Formula; Symmetry; Case; Method; Remark; Result
Ru(CH3C(O)CC(CH3)O)(acac) adsorbed on Ru/Si-terminated CsCl-type RuSi(110); -; acac: acetylacetonate; rev-vdW-DF2; -; "shortest bond from adsorbate Ru to surface Si 2.37 Å; shortest bond from adsorbate Ru to surface Ru 2.88 Å; shortest bond from adsorbate C to surface Ru 2.15 Å; shortest bond from adsorbate O to surface Si 1.75 Å; longest C-C bond length within the adsorbate 1.51 Å; longest Ru-O bond length within the adsorbate 2.11 Å"
amorphous mixed oxide of indium, gallium and zinc in the atomic proportions 1:3:6; -; "O atom (bonded to 1 Ga and 2 Zn; 3.08 Å from the defect) at an O vacancy (charge 0; the missing O was bonded to 1 Ga and 3 Zn; nearest metals Zn at 1.4 Å, Zn at 1.6 Å, Zn at 2.0 Å, Ga at 2.5 Å and Zn at 2.9 Å)"; r2SCAN; "such values missed their lab check; a learned potential made the glass"; "quadrupole coupling C_Q of ¹⁷O 5.61 MHz; field-gradient asymmetry η 0.20"
β-LiPb; Pm-3m; r2SCAN structure; HSE06; the lattice has imaginary phonons at 295 K in one or more functionals; "ballistic conductance per area (across the (001) plane) 0.784 ×10¹⁵ S/m²; ballistic conductance per area (across the (110) plane) 0.902 ×10¹⁵ S/m²; ballistic conductance per area (across the (111) plane) 0.987 ×10¹⁵ S/m²"
reaction Rh(acac)(cod)* → Rh(cyclo[CH2CH2CHCHCH2CHCHCH])(acac)* + H* on Rh(111) precovered with 10.2 H per nm²; -; 1.57 nm² cell, acac: acetylacetonate, cod: 1,5-cyclooctadiene; r²SCAN+rVV10//rev-vdW-DF2; "the same calculation in rev-vdW-DF2 missed its lab check on clean surfaces' barriers; the slab's lower magnetic state isn't used; it binds differently on the clean surface"; energy of the transition state less that on the clean surface, both relative to the gas 0.52 eV
fluorinated bixbyite Y2O3(111), with 3.1 F per nm²; -; reaction Y(CH3)3* → Y vacancy + Y(CH3)3(g) at a top Y atom (originally bonded to 3 O and 3 F), 1.94 nm² cell; ωB97M-V//r²SCAN+rVV10; "not checked against measurements; a state may be metastable"; desorption energy of the etch product 8.18 eV
bare Mo(110) surface relative to amorphous HfO2 with 6.7 OH nm⁻²; -; "initial uptake of MoCl5 after the inhibitor 3-hexyne (100 Pa; a layer with a one-molecule gap in each cell wherever it stays), precursor partial pressure 10 Pa"; transition-state theory on rev-vdW-DF2//r²SCAN+rVV10 (no better than guessing on published processes); "this method missed its lab check on sticking probabilities; first steps on ideal surfaces, not a film's selectivity; one patch of a glass that a learned potential made; this approach missed its lab check on selectivity; uptake on HfO2 may be too high; uptake on Mo(110) may be too high"; "log10 of the uptake rate on Mo(110) over that on HfO2 (250 °C) 0.0; log10 of the uptake rate on Mo(110) over that on HfO2 (400 °C) 0.0; log10 of the uptake rate on Mo(110) over that on HfO2 (550 °C) 0.0"
Ti-doped tetragonal Hf0.5Zr0.5O2 (P42/nmc) with 6.25% of the cation sites substituted; -; in-plane cell vectors of the polar phase's (111) plane scaled by -2% biaxial strain, own orientation of lowest energy, one special quasi-random Hf15Zr15Ti2O64 cell; r²SCAN+rVV10; the tetragonal cell is distorted, and is tetragonal only on average; "effective coordination number of Ti 4.2; mean bond length of Ti 1.884 Å; effective coordination number of Hf 6.4; mean bond length of Hf 2.116 Å; effective coordination number of Zr 6.6; mean bond length of Zr 2.139 Å"
amorphous In-Ga-Zn oxide (In:Ga:Zn = 2:1:3); -; "O atom (neighbours Ga at 1.84 Å (which has 4 O), Zn at 1.95 Å (4 O), In at 2.19 Å (6 O); 3.5 Å from the defect) at an O vacancy holding one H (charge -1; as H on metal; the missing O was bonded to 1 In, 1 Ga and 2 Zn; nearest metals In at 1.9 Å, Ga at 1.9 Å, Zn at 2.4 Å, Zn at 2.4 Å and Zn at 3.4 Å)"; HSE06 on r²SCAN geometries; "such values missed their lab check; a learned potential made the glass; it may ionize in a larger cell; metals trap two of the electrons, and in HSE06 such forms are almost never as stable as charge +1"; "quadrupole coupling C_Q of ¹⁷O 4.27 MHz; field-gradient asymmetry η 0.64"
O-precovered Ru(0001) (0.25 ML, hcp sites, 2×2); -; "surface O atom (bonded to Ru, and to C of the adsorbate; 0.9 Å above the adsorbate-free surface's top heavy atom) beside intact adsorbed thiophene, surface coverage 0.99 nm⁻²"; r²SCAN ΔSCF on r²SCAN+rVV10 geometries; "its lab check passed, but had no case like this; partly dissociated, with a bond stretched by over 18%; a bond of the surface opens"; core-level O 1s binding energy (from the Fermi level, calibrated to one measured line) 530.25 eV
wurtzite CoO(0001) with 5.7 bridging OH per nm² (a model of cobalt's native oxide); -; aniline adsorbed, 1.40 nm² cell, gas at 10 Pa; transition-state theory on r²SCAN+rVV10; "not checked against measurements; includes a rearrangement of the surface"; log10 of the equilibrium fractional coverage by the intact molecule, ignoring reactions (250 °C) -0.5
gamma-TiAl; P4/mmm; (111) single crystal, in-plane transport perpendicular to [1-10], fully diffuse surface scattering (p = 0); r²SCAN + a Boltzmann size-effect model; "not checked against measurements; its bulk resistivity comes from a calculation that missed its lab check"; "thin-film resistivity at 295 K (5 nm thick) 35.2 μΩ cm; thin-film resistivity at 295 K (10 nm thick) 28.6 μΩ cm; thin-film resistivity at 295 K (20 nm thick) 25.1 μΩ cm"
the aqueous cleavage of the Y-O bond of Y(OH)2(H2O)-OY(OH)2(H2O) (a cluster model of Y2O3) by OH⁻; -; 3 further explicit waters, etchant at 1 mol/L, hydrolysis; PBE0-D3(BJ)/SMD//B3LYP-D4; "this method missed its lab check; the change with temperature is unreliable; the metal has fewer neighbors than in many solids, so may react far more easily than its film; the metal may hold too few waters; ωB97M-V's barriers on metals are below measured ones; forms with a further bridge, which can be much lower, were left out"; log10 of the Eyring rate per bond in s⁻¹ (80 °C, 1 mol/L of etchant) 8.9
2×1-reconstructed Si(100) slab with both atoms of every dimer singly H-terminated; -; "C atom (in C10H14IrO4; bonded to O and 2 C; one of 4 alike) of the adsorbed product of the step Si-H* + Ir(acac)3 → Si-Ir(acac)2* + Hacac, surface coverage 0.85 nm⁻²"; PBEsol ΔSCF on r²SCAN+rVV10 geometries; "not checked against measurements; the product may have lower forms; less sure, as electrons probably drifted into a level that the hole pulls down"; core-level C 1s binding-energy shift (relative to C bonded to O and 2 C in gaseous Ir(acac)3) -0.19 eV
Cl-covered Ge(001)-2×1; -; "reaction H2(g) + Cl* → H* + HCl(g) (exchange with a surface group; the two bonds swap partners) at a surface Ge atom, 2.56 nm² cell"; RPBE//r²SCAN+rVV10; not checked against measurements; "activation barrier (from the adsorbed state) 2.05 eV; transition-state energy (relative to the separated reactants) 2.06 eV; reverse barrier (from the adsorbed products) 1.17 eV"
polar orthorhombic (Pca21) ZrO2 with Ge on 6.25% of the cation sites; -; (111) film at +2% biaxial strain, one quasi-random Zr30Ge2O64 cell; HSE06 on r²SCAN+rVV10 geometries; "not checked against measurements; the polar phase is strongly distorted"; theoretical band gap (counting any defect levels) 5.49 eV
1T-HfSe2 (monolayer, free-standing), defect: Au adatom; -; -; HSE06; not checked against measurements; formation energy when neutral (from fcc Au) 2.06 eV
CH3C(CH2)NC(CH3)NCCH2 adsorbed on Ni-terminated δ-Ni2Si(100) (axes b < a < c); -; -; optB88-vdW//rev-vdW-DF2; the same calculation in rev-vdW-DF2 missed its lab check; "adsorption energy (negative if bound) -3.43 eV; formation energy (against CH4(g), NH3(g) and H2(g)) 6.87 eV"
gaseous ZnH(SH)⁺; -; doublet, cation of: hydrido(sulfanyl)zinc; ωB97X-D3(BJ); -; "Zn-H distance (center to ligand) 1.511 Å; Zn-S distance 2.350 Å; H-Zn-S angle 180 degrees"
hydroxyl-covered monoclinic HfO2(-111) with OH densities of 2.3 nm⁻² (terminal) and 2.3 nm⁻² (bridging); -; "surface Hf atom (bonded to 6 O, and to N of the adsorbate; 1.8 Å below the adsorbate-free surface's top heavy atom; one of 2 alike) beside the adsorbed product of the step O-Hf(C5H5)(NMe2)2* + O3 → O-Hf(C5H5)(NMe2)(NMeCH2-OOOH)* (earlier: HfCp(NMe2)3 binds at O-H and loses NMe2 as HNMe2), surface coverage 0.76 nm⁻²"; PBEsol ΔSCF on r²SCAN+rVV10 geometries; "its lab check passed, but had no case like this; the product may have lower forms; less sure for a transition metal in a compound"; core-level Hf 4f7/2 binding-energy shift (relative to the substrate's own line) 0.00 eV
CH2CO adsorbate on Pt(111); -; -; rev-vdW-DF2; -; "shortest bond from adsorbate C to surface Pt 2.02 Å; C-H bond length within the adsorbate 1.10 Å; C-C bond length within the adsorbate 1.50 Å; C-O bond length within the adsorbate 1.20 Å"
N2H4 on amorphous SiO2 with 4.1 OH/nm²; -; molecular adsorption, coverage 0.69 nm⁻²; r²SCAN+rVV10; "one small patch, and a learned potential made the glass; the surface is metastable, as it has a lower form"; "net Bader charge on the adsorbate 0.13 e; vacuum level shift on adsorption -0.13 eV"
surface reaction MoO(OH)_ads → MoO_ads + OH_ads on Mo3Si(110), Si termination; -; -; RPBE//rev-vdW-DF2; this method puts whole depositions too far uphill; reaction energy (each species adsorbed separately) 0.35 eV
monoclinic ZrO2; P21/c; Os on Zr's site, net spin 1 μB at charge -1 and 0 μB at charge -2; DD-r²SCAN; such values missed their lab check; "vertical emission energy if radiative (electron capture at charge -1) 0.14 eV; vertical photoionization energy (electron release from charge -2) 2.29 eV"
CuAu-I GaAlAs2; -; Au_Ga center, ordered phase of the alloy; HSE06; "spin-orbit coupling matters here, and is left out; less sure for a partly filled d or f shell"; "transition level above valence band (+1/0) 0.25 eV; transition level below conduction band (+1/0) 1.59 eV; transition level above valence band (0/-1) 0.54 eV; transition level below conduction band (0/-1) 1.31 eV; transition level above valence band (-1/-2) 0.97 eV; transition level below conduction band (-1/-2) 0.88 eV"